Calculated properties

At the AM05 level, BN in F-43m (+3.6% uniaxial strain along [001]) shows a lowest optical phonon at the zone centre (negative if imaginary) of 1002 cm⁻¹.

At the DFT (PBEsol) level, monoclinic In2ZnHfN4 in Pm shows a lowest optical phonon at the zone centre (negative if imaginary) of 78.11 cm⁻¹.

At the DFT (PBEsol) level, 4H-SiC shows a lowest optical phonon at the zone centre (negative if imaginary) of 188.2 cm⁻¹, a mean lattice thermal conductivity at 300 K of 414.3 W/(m K), a lattice thermal conductivity across the c axis at 300 K of 443.9 W/(m K), a lattice thermal conductivity along the c axis at 300 K of 355.1 W/(m K) and a mean lattice thermal conductivity at 300 K with a single isotope of each element of 467.0 W/(m K). In experiments on it, the thermal conductivity is 4.9 W/(cm K) (4H, 298 K, high purity), the thermal conductivity is 471 W/(m K) (4H, single crystal, in the basal plane, 300 K, semi-insulating) and the thermal conductivity is 324 W/(m K) (4H, single crystal, along c, 300 K, semi-insulating).

According to r2SCAN meta-GGA, orthorhombic NbPd2 in Immm (under an applied pressure of 2 GPa) has a lowest optical phonon at the zone centre (negative if imaginary) of 136.0 cm⁻¹.

At the N12 level, cubic NbNi2Ga in Fm-3m (in the VNi2Ga lattice) shows a lowest optical phonon at the zone centre (negative if imaginary) of 182.8 cm⁻¹.

At the DFT (PBEsol) level, trigonal BaSi2 in P-3m1 ([0001], [1-100] shear strain component = +3.6%) shows a lowest optical phonon at the zone centre (negative if imaginary) of 130.0 cm⁻¹, an electron-phonon coupling constant λ of 0.429 and an electrons' mean free path at 300 K of 7.654 nm.

At the SevenNet-0 (machine-learned potential) level, rhombohedral Cs2RbGaF6 in R-3 shows a lowest optical phonon at the zone centre (negative if imaginary) of 21.64 cm⁻¹.

At the PET-OMat-S (machine-learned potential) level, cubic ordered Sr0.5Ca0.5Sc2O4 in F-43m ((110)-plane biaxial strain: +2.25%) shows a lowest optical phonon at the zone centre (negative if imaginary) of 139.1 cm⁻¹.